DFT results

- Zn4Cd3SSe6 (space group Cm): r2SCAN meta-GGA ΔH_f -0.8 eV per atom
- PtRh2Fe (space group I-4m2): DFT-LDA (remark: doubtful: it includes the strain energy of another functional's geometry) ΔH_f 0.0 eV per atom
- LaScZn8Ga4 (space group C2/m): r2SCAN+D3(BJ)-ATM ΔH_f -0.3 eV per atom
- AlRh5 (space group Cmmm): HSE06 hybrid DFT (remark: doubtful: it includes the strain energy of another functional's geometry) ΔH_f -0.4 eV per atom